First-principles data

Task: estimate the HSE06 on r²SCAN geometries result for an O atom (bonded to 2 In and 2 Zn; 2.81 Å from the defect) at interstitial H (charge +1; as a hydroxyl; nearest metals In at 2.5 Å, In at 2.6 Å, Zn at 2.7 Å, In at 2.8 Å and Zn at 2.8 Å) in a-InGaZnO (In:Ga:Zn = 1:1:2) (remark: such values missed their lab check; a learned potential made the glass).
Answer: oxygen-17 quadrupolar coupling C_Q -3.28 MHz

Q: What does r²SCAN ΔSCF on r²SCAN+rVV10 geometries give for a surface Mo atom (bonded to O and 10 Mo, and to N of the adsorbate; 0.9 Å below the adsorbate-free surface's top heavy atom; one of 2 alike) beside the adsorbed product of the step Ti(NMe2)4 → Ti(NMe2)3* + NMe2* on O(2×1)/Mo(110) with threefold-hollow adsorption at θ_O = 0.5 (coverage 0.89 per nm²) (remark: its lab check passed, but had no case like this; the product may have lower forms)?
A: The Mo 3d5/2 binding energy (referenced to the Fermi level, calibrated to one measured line) is 228.02 eV, the Mo 3d5/2 relative binding energy (substrate line set to zero) is 0.13 eV, the Mo 3d5/2 core-level shift excluding final-state screening, relative to the same line of the substrate is 0.29 eV and the ΔBE_final(Mo 3d5/2) vs. substrate peak is -0.16 eV.